Computed values

1. GaInPAs (#160), +0.75% uniaxial strain along [0001]: r2SCAN strain energy 0.525 meV atom⁻¹, σ (uniaxial, tension positive) 0.996 GPa
2. wurtzite InSb (P63mc), +1.5% shear strain between [1-100] and [11-20]: PBE+D3(BJ) strain energy 0.410 meV atom⁻¹, σ_shear 0.265 GPa
3. Sn5Si3 (#156), -0.75% biaxial strain in the (0001) plane: MACE-MPA-0 (machine-learned potential) strain energy 0.923 meV atom⁻¹, mean biaxial stress (tension positive) -0.671 GPa
4. GeSiO4 (#14), +2% uniaxial strain along [001]: rigid-ion Morse (force field) strain energy 3.825 meV atom⁻¹, σ (uniaxial, tension positive) 6.874 GPa
5. Ga3AlN4 (P3m1), +1% biaxial strain in the (10-10) plane, other dimensions held: GFN1-xTB (tight binding) strain energy 1.864 meV atom⁻¹, mean biaxial stress (tension positive) 2.232 GPa
6. HfCaO2F2 (#160), -1.6% uniaxial strain along [11-20]: LDA strain energy 1.842 meV atom⁻¹, σ (uniaxial, tension positive) -3.024 GPa
7. Al4GaP5 (#119), -0.5% biaxial strain in the (001) plane: AM05 strain energy 0.419 meV atom⁻¹, mean biaxial stress (tension positive) -0.660 GPa
8. AlGa2InO6 (#8), +1.6% biaxial strain in the (001) plane, other dimensions held: PBE strain energy 4.890 meV atom⁻¹, mean biaxial stress (tension positive) 4.492 GPa
9. hcp Ni (P63/mmc), -1.5% biaxial strain in the (0001) plane: PET-OMat-S (machine-learned potential) strain energy 6.366 meV atom⁻¹, mean biaxial stress (tension positive) -6.428 GPa
10. Hf3NbO8 (P-4m2), +1.6% biaxial strain in the (110) plane: PBE strain energy 5.795 meV atom⁻¹, mean biaxial stress (tension positive) 5.325 GPa
11. Mo2Sn2N5F5 (#6), +1.5% shear strain between [001] and [010]: PET-MAD-S 1.6 (machine-learned potential) (remark: doubtful: the cells may differ in a second way, such as a distortion that only some of them made, so their differences needn't come from the stated change) strain energy -35.84 meV atom⁻¹, σ_shear 0.295 GPa
12. Mo7W (Im-3m), -2% uniaxial strain along [001]: PBEsol strain energy 8.715 meV atom⁻¹, σ (uniaxial, tension positive) -8.784 GPa
13. Al3Ag2Ni (#123), +1.5% biaxial strain in the (001) plane, other dimensions held: PET-OMat-S (machine-learned potential) strain energy 4.926 meV atom⁻¹, mean biaxial stress (tension positive) 3.354 GPa
14. Co2GeSi (#4), -0.75% uniaxial strain along [100]: MACE-MPA-0+D3(BJ) (machine-learned potential) strain energy 0.610 meV atom⁻¹, σ (uniaxial, tension positive) -2.356 GPa
15. SnSiTe (P4/nmm), +2.4% biaxial strain in the (001) plane: rev-vdW-DF2 (remark: doubtful) strain energy 9.446 meV atom⁻¹
16. MoSi2-type Al2Os, +1.6% biaxial strain in the (001) plane, other dimensions held: PBEsol strain energy 10.10 meV atom⁻¹, mean biaxial stress (tension positive) 7.066 GPa
17. MnFeCoNi (P2/m), -2.25% biaxial strain in the (001) plane, other dimensions held: MACE-MPA-0 (machine-learned potential) strain energy 13.45 meV atom⁻¹, mean biaxial stress (tension positive) -9.398 GPa
18. B1 columbium carbide, -4.5% biaxial strain in the (111) plane: MEAM (force field) strain energy 97.82 meV atom⁻¹, mean biaxial stress (tension positive) -30.05 GPa
19. Ni9Fe2Mn (#123), +1.5% biaxial strain in the (110) plane: SevenNet-l3i5 (machine-learned potential) strain energy 5.126 meV atom⁻¹, mean biaxial stress (tension positive) 4.892 GPa
20. beta-stannous selenide, +1.6% biaxial strain in the (010) plane: r2SCAN+rVV10 strain energy 5.077 meV atom⁻¹, mean biaxial stress (tension positive) 1.889 GPa
21. Hf4Zr3Sn (Pmm2), -1.5% uniaxial strain along [010]: MACE-MPA-0 (machine-learned potential) strain energy 2.146 meV atom⁻¹, σ (uniaxial, tension positive) -2.059 GPa
22. bulk Janus 3R-MoSSe, +2% uniaxial strain along [11-20]: PBE+D3(BJ) strain energy 4.013 meV atom⁻¹, σ (uniaxial, tension positive) 3.551 GPa
23. β-Li3PO4 (Pmn21), +1.5% biaxial strain in the (100) plane: PBE strain energy 1.462 meV atom⁻¹, mean biaxial stress (tension positive) 1.957 GPa
24. monoclinic hafnium(IV) oxide, -4.5% biaxial strain in the (010) plane, other dimensions held: PBE (remark: doubtful) strain energy 57.65 meV atom⁻¹
25. InAgAsCl (#156), +1% biaxial strain in the (0001) plane: LDA strain energy 1.437 meV atom⁻¹, mean biaxial stress (tension positive) 0.860 GPa
26. β-AuTi3, +2% biaxial strain in the (001) plane, other dimensions held: PET-MAD-S 1.6 (machine-learned potential) strain energy 13.24 meV atom⁻¹, mean biaxial stress (tension positive) 6.200 GPa
27. w-BN (P63mc), -0.75% biaxial strain in the (0001) plane: PBEsol strain energy 2.326 meV atom⁻¹, mean biaxial stress (tension positive) -8.434 GPa
28. WSnO5 (#6), -0.8% biaxial strain in the (001) plane: SevenNet-l3i5 (machine-learned potential) strain energy 1.874 meV atom⁻¹, mean biaxial stress (tension positive) -2.660 GPa
29. chalcopyrite magnesium silicon nitride (#122), +3% uniaxial strain along [110], other dimensions held: PET-OMAD-S+D3(BJ) (machine-learned potential) strain energy 8.893 meV atom⁻¹, σ (uniaxial, tension positive) 8.887 GPa
30. Pd2TeSe3 (#4), -0.75% biaxial strain in the (010) plane: MACE-MPA-0 (machine-learned potential) strain energy 0.608 meV atom⁻¹, mean biaxial stress (tension positive) -0.626 GPa
31. ZnCd3S3Se (#6), +2.25% uniaxial strain along [010]: Stillinger-Weber (force field) strain energy 3.831 meV atom⁻¹, σ (uniaxial, tension positive) 2.211 GPa
32. Ti4CN3 (Cmmm), +1% biaxial strain in the (100) plane: GFN1-xTB (tight binding) strain energy 2.782 meV atom⁻¹, mean biaxial stress (tension positive) 4.155 GPa